DFT results

With r2SCAN, we obtain for Nb3V2Si3 (space group P63/mcm) a Re(ε) at 633 nm of 1.6 and an imaginary part of the dielectric function at 633 nm of 24.